Simulation summary

crystal  symmetry  system  theory  remark  result
Ba2BiTaO6  R-3  -1.6% biaxial strain in the (0001) plane  PBEsol  -  volume per atom 15.3 Å³ per atom
SrC₂N₂Se₂  C2/c  -  optB88-vdW  -  computed direct band gap 3.377 eV
PbFCl-type CaFBr  P4/nmm  -  PBE  doubtful: it relaxed to a cell whose proportions differ from the given one's by over 8%  computed direct band gap 5.100 eV
FeTaSe₄  -  isolated sheet, uniaxially strained by +1.2% along a shortest lattice vector  r2SCAN  -  work function φ 5.05 eV